Computed values

crystal & symmetry & case & method & result \\
\hline
hexagonal NbPI & P$\bar{6}$m2 & +1.5% biaxial strain in the (0001) plane, other dimensions held & PBE+D3(BJ) & average distance from each atom to its closest neighbor 2.660 Å; shortest Nb–X distance (X in the first shell) 2.489 Å; longest Nb–neighbour distance in the first coordination sphere 2.831 Å \\
gallium telluride (GaTe) & - & freestanding sheet, +0.75% biaxial strain in its plane & DFT (PBE) & average distance from each atom to its closest neighbor 2.594 Å; thickness d from the bottommost to the topmost atom 4.998 Å; shortest Te–X distance (X in the first shell) 2.712 Å; longest Te–neighbour distance in the first coordination sphere 2.712 Å \\
orthorhombic BaSrGa$_4$ & Pmmm & on the lattice of BaCaGa4 & DFT (PBE) & average distance from each atom to its closest neighbor 2.832 Å; mean distance d$_{avg}$ of the 12 nearest atoms from the Sr site 3.486 Å \\
Ga2AlAs3 & P3m1 & on the lattice of In2AlAs3 & DFT (PBEsol) & average distance from each atom to its closest neighbor 2.574 Å; mean distance d$_{avg}$ of the 4 nearest atoms from the Ga site 2.576 Å \\
tetragonal Ag$_6$InSn & P4/mmm & +3% biaxial strain in the (001) plane, other dimensions held & DFT (PBE) & average distance from each atom to its closest neighbor 3.035 Å; shortest In–X distance (X in the first shell) 3.030 Å; longest In–neighbour distance in the first coordination sphere 3.125 Å \\
monoclinic HfWO$_4$ & Pc & +1.2% shear strain between [001] and [010] & DFT (PBEsol) & average distance from each atom to its closest neighbor 2.038 Å; shortest Hf–X distance (X in the first shell) 2.034 Å; longest Hf–neighbour distance in the first coordination sphere 2.176 Å \\
CoPtSi2 & Pmc21 & +3.38% shear strain between [100] and [010] & DFT (PBEsol) & average distance from each atom to its closest neighbor 2.286 Å; shortest Co–X distance (X in the first shell) 2.249 Å; longest Co–neighbour distance in the first coordination sphere 2.887 Å \\
platinum disulfide (PtS$_2$) & - & freestanding sheet, +2% biaxial strain in its plane & DFT (PBEsol) & average distance from each atom to its closest neighbor 2.393 Å; thickness d from the bottommost to the topmost atom 2.360 Å; shortest Pt–X distance (X in the first shell) 2.393 Å; longest Pt–neighbour distance in the first coordination sphere 2.393 Å \\
orthorhombic Sr$_2$HfZrO$_6$ & Pmm2 & on the lattice of Sr2HfTiO6 & DFT (PBEsol) & average distance from each atom to its closest neighbor 2.116 Å; mean distance d$_{avg}$ of the 6 nearest atoms from the Zr site 2.018 Å \\
hexagonal In$_2$SeS & P$\bar{6}$m2 & - & PBE+D3(BJ) & average distance from each atom to its closest neighbor 2.592 Å; cell parameter a 3.950 Å; mean distance d$_{avg}$ of the 4 nearest atoms from the In site 2.640 Å \\
trigonal InGaSSe & P3m1 & +3.6% biaxial strain in the (0001) plane, other dimensions held & PBE+D3(BJ) & average distance from each atom to its closest neighbor 2.546 Å; shortest In–X distance (X in the first shell) 2.553 Å; longest In–neighbour distance in the first coordination sphere 2.647 Å \\
RuCoNiSi6 & P3m1 & +1.5% shear strain between [11-20] and [0001] & DFT (PBEsol) & average distance from each atom to its closest neighbor 2.318 Å; shortest Si–X distance (X in the first shell) 2.264 Å; longest Si–neighbour distance in the first coordination sphere 2.916 Å \\
monoclinic Al$_5$N$_2$Sb$_2$As & C2 & on the lattice of Ga5N2Sb2As & DFT (PBEsol) & average distance from each atom to its closest neighbor 2.144 Å; average distance from the Al site to its first coordination shell 1.980 Å \\
Ti$_2$N$_2$FBr & - & freestanding sheet, +1.5% biaxial strain in its plane & DFT (PBEsol) & average distance from each atom to its closest neighbor 2.104 Å; thickness d from the bottommost to the topmost atom 4.816 Å; shortest N–X distance (X in the first shell) 1.985 Å; longest N–neighbour distance in the first coordination sphere 2.021 Å \\
orthorhombic In$_2$GaAlAs$_4$ & Fmm2 & on the lattice of In2GaAlSb4 & DFT (PBE) & average distance from each atom to its closest neighbor 2.725 Å; mean distance d$_{avg}$ of the 4 nearest atoms from the As site 2.786 Å \\
trigonal PtFe$_5$ & P$\bar{3}$m1 & on the lattice of PtCu5 & DFT (PBEsol) & average distance from each atom to its closest neighbor 2.517 Å; mean distance d$_{avg}$ of the 12 nearest atoms from the Fe site 2.573 Å \\